First-principles data

[r²SCAN+U] rhombohedral Ni₄Na₃F₁₈ (No. 146): density ρ = 3.44 g cm⁻³, energy relative to competing phases = 34 meV atom⁻¹
[r²SCAN] trigonal Au₃RbCs₂ (No. 164): enthalpy of formation = -0.34 eV/atom
[GGA-PBE] rhombohedral AuLaO (No. 166): magnetic moment = 0.00 μB/atom
[r²SCAN+rVV10] NaLiAuSb (Pmmn): density ρ = 6.42 g cm⁻³, energy relative to competing phases = 31 meV atom⁻¹, cohesive energy (E_coh) = 2.84 eV/atom
[HSE] Ga4B9N9Se4 (R-3m): calculated min. direct gap = 2.92 eV
[r²SCAN+rVV10] tetragonal Th₂MnN₂ (No. 139): largest local moment = 4.86 Bohr magnetons, μ0M = 0.00 T, absolute value of the spin polarization at EF = 0.0 %, min(E_non-FM) − EFM = -36 meV per magnetic atom
[r²SCAN, of the electrons alone] orthorhombic gallium(III) bromide (No. 23): refractive index n = 1.802, optical anisotropy Δn = 0.055
[r²SCAN] orthorhombic Pa₂SrO₆ (No. 65): magnetic moment = 0.00 μB/atom